Compound & Symmetry & Theory & Wavenumber of the lowest-lying optical phonon at the Brillouin zone centre (negative if imaginary) [cm⁻¹] \\
\hline
monoclinic Co10Pd5Ni & Pm & SevenNet-0 (machine-learned potential) & 65.22 \\
tetragonal TaMoC2 & P4/mmm & PBE & 143.3 \\